Simulation summary

Crystal  Space group  System  Functional  Work function [eV]
Ge4 Sr3 Zn4(011) slab  #71  -  r2SCAN meta-GGA  2.4
SrCu4Sn2  I4/mcm  (310) surface  DFT (PBEsol)  4.0
Ni3 Ta2(113) slab  #129  no spin  r2SCAN meta-GGA  3.9
In1 Nb1 Rh2(110) slab  #139  -  r2SCAN+rVV10  4.4
Ba1 Nb1 S3(21-30) slab  #194  -  DFT (PBEsol)  4.0
D023 HfAl3(112) slab  -  -  r2SCAN meta-GGA  4.2
Ho5 Tl4(0001) slab  #193  -  DFT (PBEsol)  3.2
Eu1 Zn5(20-21) slab  #191  -  r2SCAN+rVV10  3.6
Ag2 Ba1 Pd3(021) slab  #65  -  r2SCAN meta-GGA  3.7
Au1 S1 Zr3(011) slab  #63  -  r2SCAN+rVV10  3.5
La2Y3Pt4  P21/c  (100) surface  r2SCAN meta-GGA  3.2
YZnGe  P63/mmc  (11-28) surface  r2SCAN meta-GGA  3.9
MgNiIn  Fddd  (001) surface, no spin  DFT (PBEsol)  3.6
C2 Hf1 Ta1(01-18) slab  #166  -  r2SCAN meta-GGA  3.4
Au1 Rh2 Sn4(20-1) slab  #12  -  r2SCAN meta-GGA  4.3
Cu1 Hf2 Re1(111) slab  #225  -  r2SCAN meta-GGA  3.6
Ti2Ta3B6  Cmmm  (131) surface  r2SCAN meta-GGA  4.3
Ga2 Mo1(010) slab  #63  -  r2SCAN meta-GGA  4.3
AlGe  P-1  (001) surface  r2SCAN meta-GGA  4.1
Fe8 Ga1(10-11) slab  #148  -  r2SCAN meta-GGA  4.3
Er2 Os1(011) slab  #62  -  r2SCAN meta-GGA  2.9
La5 Sb4 Te1(001) slab  #71  -  r2SCAN+rVV10  2.9
O1 Ru1 Zr6(010) slab  #2  -  r2SCAN meta-GGA  3.3
Br1 Tc1 Th1(0001) slab  #166  -  r2SCAN+rVV10  4.2
Fe1 Ge2 O6 Zn1(110) slab  #15  -  r2SCAN meta-GGA  4.6
Ga3 Nb5(101) slab  #140  -  r2SCAN meta-GGA  4.0
Ta4CoBe  I422  (001) surface, no spin  r2SCAN meta-GGA  4.5
Hf5Hg3  I4/mcm  (321) surface  r2SCAN meta-GGA  4.1
Cr2 W1(213) slab  #139  no spin  r2SCAN meta-GGA  4.3
Mo1 Ni1 P8(0001) slab  #163  no spin  r2SCAN meta-GGA  4.7
Ce1 Ir2(100) slab  #227  -  r2SCAN meta-GGA  3.5
B6 Ca1 Fe2(121) slab  #71  no spin  r2SCAN meta-GGA  4.2